Computed values

Task: estimate the harmonic transition-state theory on r2SCAN+rVV10//rev-vdW-DF2 result for the reaction Rh(EtCp)(cod)* → Rh(EtCp)* + cod* on Rh(211) (cod: 1,5-cyclooctadiene) (remark: the same calculation in rev-vdW-DF2 missed its lab check on barriers; an adsorbate's ring lies on the surface, and has nearly left its metal; the barrier may be far too high, as the path may not begin at the reactant's lowest pose; DFT didn't follow the whole path; the slab's lower magnetic state isn't used).
Answer: lg(k_fwd/s⁻¹) at 200 °C 7.6, lg(k_fwd/s⁻¹) at 300 °C 8.5, lg(k_fwd/s⁻¹) at 400 °C 9.0 and log10(k_rev/s⁻¹) at 300 °C, per site at unit coverages -6.7